rev-vdW-DF2 predicts that IrCl(CO)₃ on CH₃-precovered Ir(111) (5.8 CH₃/nm²) (1.03 nm² surface supercell) (remark: this method missed its lab check on clean surfaces; an adsorbed state may be short-lived) has an adsorption energy ΔE_ads (exothermic negative) of -2.29 eV. optB88-vdW//rev-vdW-DF2 gives N₂O on CH₂CHCHCH₂-precovered Ru(0001) (2.0 CH₂CHCHCH₂/nm²) (1.02 nm² surface supercell) (remark: the same calculation in rev-vdW-DF2 missed its lab check on clean surfaces) an adsorption energy ΔE_ads (exothermic negative) of -1.50 eV.